{"formula": "Y₂Co₁₅Cu₂", "sg": "R-3m, rhombohedral", "case": "transition: Curie", "xc": "PBE force theorem", "Curie-Weiss temperature by the force theorem [K]": 1377, "magnon bandwidth by the force theorem [meV]": 654, "spin-wave stiffness by the force theorem [meV Å²]": 648}